Fe1 Ni4 Pd4 (No. 12) ((100) in-plane biaxial strain of +2%) was studied in HSE06 hybrid DFT (remark: doubtful: the cells may be in different spin or electronic states, so their differences needn't come from the stated change), where its magnetization M equals 0.89 μB per atom.
O4 Ti1 V1 (No. 26) was studied in HSE03, where its magnetization M equals 0.17 μB per atom.
Ni1 Ru1 Si1 (No. 129) (in the PtNiSi lattice) was studied in rMS-RPBEl, where its magnetization M equals 0.49 μB per atom.
Within mBEEF, CoPd2 (I4/mmm) is found to have a magnetization M of 0.88 μB per atom.
Within DFT (PBEsol), hexagonal FeGe (P6/mmm) (+1.6% uniaxial strain along [11-20]) is found to have a magnetization M of 0.64 μB per atom. Experimentally, unstrained FeGe (B20, P213) has a saturation moment per atom of 0.5 μB (bulk, field-saturated helimagnet).
Mo1 Se8 Ti2 Zr1 (No. 12) ((100) in-plane biaxial strain of -1.5%) was studied in HISS, where its magnetization M equals 0.20 μB per atom.
Within r2SCAN meta-GGA, Co1 Ir2 W1 (No. 139) (collinear uudd ordering) is found to have a magnetization M of 0.00 μB per atom.
Within r2SCAN meta-GGA, Ag1 Co1 Cu4 Sn2 (No. 25) is found to have a magnetization M of 0.21 μB per atom.
Within r2SCAN meta-GGA, Al3 Co1 Cu8 Ti4 (No. 123) ((001) in-plane biaxial strain of -1.6%) is found to have a magnetization M of 0.33 μB per atom.
Within SOGGA, Na2IrF6 (disodium hexafluoroiridate) (No. 162) (under an applied pressure of 7.5 GPa) is found to have a magnetization M of 0.11 μB per atom.
Within r2SCAN meta-GGA, Ba1 Fe1 P2 Pt1 (No. 22) is found to have a magnetization M of 0.00 μB per atom.
La1 Mn1 P2 V1 (No. 119) (in the SrVMnP2 lattice) was studied in rVV10 (remark: doubtful), where its magnetization M equals 0.26 μB per atom.